## NaAlI4 in Pnma
r²SCAN+rVV10 results
highest phonon frequency ω_max: 367 cm⁻¹
maximum ωLO(Γ): 367 cm⁻¹
average phonon frequency: 115 cm⁻¹
Debye temp. (from avg. phonon frequency): 221 K
largest phonon DOS gap: 163 cm⁻¹
phonon zero-point energy EZP: 21.4 meV per atom

## DyAl3(BO3)4 in R32, rhombohedral
DFT (r2SCAN) results
remark: signs depend on the cell's orientation
second-order nonlinear coefficient d11: 1.81 pm/V

## BiSbS3 in Pnma, orthorhombic
r²SCAN+rVV10 and r²SCAN results
Raman shift of the strongest line: 256 cm⁻¹
area % of the strongest Raman peak: 25
scattering efficiency of the strongest Raman line: 12000 ×10⁻⁹ per cm per sr
sum of the scattering efficiencies of all Raman lines: 49000 ×10⁻⁹ per cm per sr
mean ε∞: 10.44

## La3(TeO6)(BO3) in P63, holes
HSE06+SOC results
remark: The holes are so heavy that they may hop rather than move in bands, which the calculation assumes
S (600 K, doping 1e+18 cm⁻³): 860 μV K⁻¹
S (600 K, doping 1e+19 cm⁻³): 662 μV K⁻¹
S (600 K, doping 1e+20 cm⁻³): 464 μV K⁻¹
S (600 K, doping 1e+21 cm⁻³): 268 μV K⁻¹

## Ti2Ni2AlSb in I-42d, tetragonal
HSE06+SOC results
thermoelectric power of the undoped crystal parallel to the a axis at 600 K: -367 μV K⁻¹
thermoelectric power of the undoped crystal parallel to the a axis at 900 K: -293 μV K⁻¹
Seebeck coefficient along c at zero doping and T = 600 K: -400 μV K⁻¹
Seebeck coefficient along c at zero doping and T = 900 K: -314 μV K⁻¹

## CaCd2Sb2 in P-3m1, trigonal
HSE06+SOC results
intrinsic S at T = 300 K (DOS scattering model): 275 μV K⁻¹
intrinsic S at T = 600 K (DOS scattering model): 114 μV K⁻¹
intrinsic S at T = 900 K (DOS scattering model): 74 μV K⁻¹

## orthorhombic PdS2
r²SCAN+SOC results
remark: The undoped crystal's own electrons and holes change the coefficient by 10 μV/K or more up to 10¹⁹ per cm³ at 300 K, up to 10²⁰ at 600 K and up to 10²⁰ at 900 K, and the second set's often at heavier doping and lower temperature too. Those values, of which some even have their sign reversed, hang on the gap, and on giving electrons and holes the same relaxation time. r2SCAN usually makes a gap too narrow. HSE06 gives these bands a gap of 0.86 eV
Seebeck coefficient along c at zero doping and T = 300 K: 227 μV K⁻¹
Seebeck coefficient along c at zero doping and T = 600 K: 200 μV K⁻¹
Seebeck coefficient along c at zero doping and T = 900 K: 189 μV K⁻¹

## ordered Ba0.5Sr0.5Si2 in Pnma, orthorhombic
DFT (r2SCAN) results
vibrational Helmholtz free energy at 50 K: 35 meV per atom
vibrational Helmholtz free energy at 100 K: 30 meV per atom
vibrational Helmholtz free energy at 200 K: 10 meV per atom
vibrational Helmholtz free energy at 298 K: -21 meV per atom
vibrational Helmholtz free energy at 600 K: -157 meV per atom
vibrational Helmholtz free energy at 1000 K: -396 meV per atom

## BaY2Se4 in Pnma
r²SCAN+rVV10 results
highest phonon frequency ω_max: 247 cm⁻¹
maximum ωLO(Γ): 247 cm⁻¹
average phonon frequency: 129 cm⁻¹
Debye temp. (from avg. phonon frequency): 248 K
largest phonon DOS gap: 0 cm⁻¹
phonon zero-point energy EZP: 24.0 meV per atom

## CuMnZrS4 in Imma, orthorhombic
DFT (r2SCAN) results
remark: without LO-TO splitting
highest phonon wavenumber at q = 0 (without LO–TO splitting): 377 cm⁻¹

## NaBaSbS3 in P21/c, monoclinic, p-type transport
r²SCAN+SOC results
S (300 K, doping 1e+18 cm⁻³): 532 μV K⁻¹
S (300 K, doping 1e+19 cm⁻³): 336 μV K⁻¹
S (300 K, doping 1e+20 cm⁻³): 158 μV K⁻¹
S (300 K, doping 1e+21 cm⁻³): 50 μV K⁻¹

## half-Heusler ZrNiSn in F-43m
r²SCAN+SOC results
remark: The undoped crystal's own electrons and holes change the coefficient by 10 μV/K or more up to 10¹⁸ per cm³ at 600 K and up to 10²⁰ at 900 K, and the second set's often at heavier doping and lower temperature too. Those values, of which some even have their sign reversed, hang on the gap, and on giving electrons and holes the same relaxation time. HSE06 gives these bands a gap of 0.58 eV
S (undoped, 300 K): -253 μV K⁻¹
S (undoped, 600 K): -138 μV K⁻¹
S (undoped, 900 K): -113 μV K⁻¹

## Sr3GaN3 in P63/m, hexagonal
DFT (r2SCAN) results
average phonon frequency of the Sr atoms: 135 cm⁻¹
average phonon frequency of the Ga atoms: 215 cm⁻¹
average phonon frequency of the N atoms: 394 cm⁻¹

## LaCrS3 in Pnma, orthorhombic, T/K = 300
DFT (r2SCAN) results
median group velocity vg of the heat carriers in the most thermally resistive direction: 2.0 km/s
median relaxation time of heat-carrying phonons along the lowest-κ direction: 15 ps

## BaPdF6 in R-3, rhombohedral
DFT (r2SCAN) results
electron–LO-phonon coupling constant αe: 10.8
Frohlich coupling strength for holes: 12.1
average LO phonon energy: 26 meV

## La2Au6Si3 in P-62m, hexagonal
PBEsol+SOC results
transition temperature Tc calculated with μ* set to 0.10: 1.1 K
transition temperature Tc calculated with μ* set to 0.16: 0.33 K